Simulation summary

At the PET-OMat-S (machine-learned potential) level, the (11-20) surface of wurtzite CdTe (P63mc) (9.3 Å film) shows a surface energy of 0.16 J/m^2.

At the r2SCAN level, the (11-20) surface of TaSiC2 (P3m1) (4.8 Å film) (remark: doubtful: it includes the strain energy of another functional's geometry) shows a surface energy of 2.27 J/m^2.

According to MACE-MPA-0 (machine-learned potential), CoRh(10-10) (#166) (6.0 Å film) has a surface energy of 2.12 J/m^2.

According to PET-OMat-S (machine-learned potential), RuNiCo(010) (#44) (5.3 Å film) has a surface energy of 2.63 J/m^2.